DFT results

| Compound | Space group | Case | experiment | Method | Remark | Highest-frequency Γ mode without LO–TO splitting [cm-1] |
|---|---|---|---|---|---|---|
| TiS₃ | #63 | under biaxial strain of -1.5% in the (010) plane | unstrained TiS3 (P21/m): highest zone-centre phonon 559 cm⁻¹ (298 K, Ag mode, Raman) | r²SCAN+D3(BJ) | without LO-TO splitting | 569 |
| ordered PbGe₀.₂₅Sn₀.₇₅ | #215 | - | - | DFT-r2SCAN | without LO-TO splitting | 170 |
| BeZnSn2As4 | I-4 | - | - | PET-OMat-S+D3(BJ) (machine-learned potential) | without LO-TO splitting | 526 |
| ZnMg₅O₆ | #187 | under 4 GPa | - | DFT-PBEsol | without LO-TO splitting | 635 |